DFT results

Formula	Symmetry	Method	Result
Mg6SeS5	C2/m, No. 12	GW (G₀W₀@r2SCAN)	computed minimum direct band gap 4.57 eV; QP weight at the VBM 0.79; quasiparticle residue at the bottom of the conduction band 0.82; computed band gap with SOC 4.41 eV; computed spin-orbit-corrected direct band-gap energy 4.56 eV
C6H4CuN6O4	C2/m	r2SCAN+rVV10	formation energy 0.01 eV per atom